DFT results

[HSE06 on r2SCAN geometries] amorphous InGaZnO4, O atom (bonded to 1 In, 1 Ga and 1 Zn; to 2 In, 1 Ga and 1 Zn without the defect; 3.44 Å from the defect) at interstitial H (charge -1; as a hydroxyl; nearest metals Zn at 2.6 Å, Ga at 2.7 Å, In at 2.7 Å, Zn at 2.8 Å and Ga at 2.8 Å) (remark: such values missed their lab check; a learned potential made the glass; metals trap two of the electrons, and in HSE06 such forms are almost never as stable as charge +1): NQCC C_Q for ¹⁷O = 4.62 MHz